Calculated properties

| compound | symmetry | case | theory | remark | result |
|---|---|---|---|---|---|
| WVS3Se | P3m1, trigonal | +1.6% biaxial strain in the (0001) plane | optB88-vdW | - | density of states within about 0.2 eV of the Fermi energy 0.262 states/eV per atom; degree of spin polarisation around EF -42.72 %; highest spin magnetic moment among all atomic sites 0.770 μB |
| CoPt3GeSi3 | Pm, monoclinic | -1.5% uniaxial strain along [100] | revPBE | - | density of states within about 0.2 eV of the Fermi energy 0.306 states/eV per atom |
| MoReS2Se2 | P3m1, trigonal | - | PBE+D3(BJ) | - | density of states within about 0.2 eV of the Fermi energy 0.480 states/eV per atom |
| Ta3NbWMo3 | Cmm2 | -0.5% biaxial strain in the (001) plane | r2SCAN+rVV10 | - | density of states within about 0.2 eV of the Fermi energy 0.690 states/eV per atom |
| AgNi2Sn | Pmm2, orthorhombic | - | PBEsol | - | density of states within about 0.2 eV of the Fermi energy 0.597 states/eV per atom |
| GeSiCSn | Pmm2, orthorhombic | at 4 GPa | rev-vdW-DF2 | - | density of states within about 0.2 eV of the Fermi energy 0.268 states/eV per atom; average band velocity magnitude at EF 8.473 10⁵ m/s |
| NbMoN2 | P3m1 | +1.5% shear strain between [1-100] and [0001] | PBE | - | density of states within about 0.2 eV of the Fermi energy 0.336 states/eV per atom; E(ε) − E(0) 1.662 meV/atom; shear stress τ 3.371 GPa |
| TaTiRe2 | P2/m | -0.5% biaxial strain in the (001) plane | PBE | - | density of states within about 0.2 eV of the Fermi energy 0.512 states/eV per atom; E(ε) − E(0) 1.002 meV/atom; average in-plane stress (tensile positive) -1.985 GPa |
| VTi3Si2Ge2 | Pm | -1.2% biaxial strain in the (010) plane | r²SCAN | - | density of states within about 0.2 eV of the Fermi energy 0.484 states/eV per atom; E(ε) − E(0) 3.678 meV/atom; average in-plane stress (tensile positive) -3.271 GPa |
| Ge7C | P3m1, trigonal | +1.6% biaxial strain in the (0001) plane | r²SCAN | doubtful: the k-mesh, or the interpolation on it, may be too coarse | density of states within about 0.2 eV of the Fermi energy 0.065 states/eV per atom |
| NbTa2CN2 | P-6m2, hexagonal | - | r²SCAN | - | density of states within about 0.2 eV of the Fermi energy 0.387 states/eV per atom |
| ZrPt3Si3Ge | Pm, monoclinic | -2% biaxial strain in the (001) plane | PBEsol | - | density of states within about 0.2 eV of the Fermi energy 0.468 states/eV per atom; E(ε) − E(0) 8.017 meV/atom; average in-plane stress (tensile positive) -4.140 GPa |
| CoAu2Cu | C2/m | +2% biaxial strain in the (100) plane | LDA | - | density of states within about 0.2 eV of the Fermi energy 1.139 states/eV per atom; average band velocity magnitude at EF 2.455 10⁵ m/s; degree of spin polarisation around EF -74.29 %; highest spin magnetic moment among all atomic sites 1.633 μB |
| VHfS2Se2 | - | nanosheet, +2% uniaxial strain along a shortest lattice vector | PBEsol | - | density of states within about 0.2 eV of the Fermi energy 0.514 states/eV per atom; degree of spin polarisation around EF 81.28 %; highest spin magnetic moment among all atomic sites 1.077 μB; E(ε) − E(0) 2.812 meV/atom; in-plane uniaxial stress (+ tensile, − compressive) 1.347 N/m |
| Mn2PCl | P3m1, trigonal | no spin | PBEsol | - | density of states within about 0.2 eV of the Fermi energy 0.953 states/eV per atom; average band velocity magnitude at EF 1.889 10⁵ m/s; energy relative to the FM-initialized state 103.5 meV per Mn atom |
| Ge2Ga2Te5 | R3m, rhombohedral | -0.75% biaxial strain in the (0001) plane | rev-vdW-DF2 | doubtful | density of states within about 0.2 eV of the Fermi energy 0.297 states/eV per atom |